| crystal | space group | case | theory | surface energy γ [J/m2] |
|---|---|---|---|---|
| hexagonal Ba3La2Bi3 | P63/mcm | (10-10) surface plane | r2SCAN+rVV10 | 0.6 |